DFT results

rVV10 gives ordered W0.25Mo0.75S2 (P-6m2, No. 187) (biaxially strained by -0.8% in the (0001) plane) a ΔE vs. the undeformed cell of 1.971 meV per atom and a direction-averaged in-plane stress σip (positive for tension) of -2.145 GPa.